Calculated properties

Compound & Space group & Case & Functional & Surface energy of the most stable face and termination under the most C-rich conditions [J/m^2] & WF of the energetically favored termination of the easiest-to-form face at the C-rich end of the chemical potential range [eV] \\
\hline
ThB2C2 & P4/mbm & rich: C & r2SCAN & 1.17 & 4.82 \\
GdB2C2 & P4/mbm & rich: C & r2SCAN & 1.49 & 1.60 \\